Calculated properties

Within DD-PBE0 on HSE06 geometries, Hf on Al's site next to Sc on Al's site in wurtzite AlN (P63mc) (charge -1, spin 1, about Cs symmetry, nucleus: N with 2 Al at 1.80 Å, 1 Hf at 2.05 Å and 1 Sc at 2.15 Å, 2.05 Å from the atom with the most spin) is found to have a ¹⁴N Fermi contact hyperfine constant of -1.63 MHz, a nitrogen-14 anisotropic hyperfine parameter (A∥ − a)/2 of -0.85 MHz, a ¹⁴N nuclear quadrupole coupling constant of -0.72 MHz and a Voronoi atomic spin population ρ of 0.097 electrons.